Simulation summary

With HSE06, we obtain for a (100)-cut slab of Fr<sub>2</sub>I<sub>4</sub>Sn (about 12 Å thick (on the ordered crystal's own axes)) a calculated min. direct gap of 1.870 eV.
Calculations on the (010) facet of HfMg<sub>3</sub>N<sub>6</sub>Ti<sub>2</sub> (space group C2/m, no. 12) (4.6 Å film) with PBEsol (remark: doubtful: the gap is so narrow that the bands may be crossed or inverted) yield a calculated min. direct gap of 0.095 eV.